1. a Si dangling bond (backed by three N) near the interface of SiO2 on Si3N4, 2.0 Å into the amorphous Si3N4 from interface 1: DFT (r2SCAN) (remark: one site in one model; the glass itself may hold the carrier; the same calculation in HSE06 missed its lab check) transition level above valence band of amorphous Si3N4 (+1/0) 0.42 eV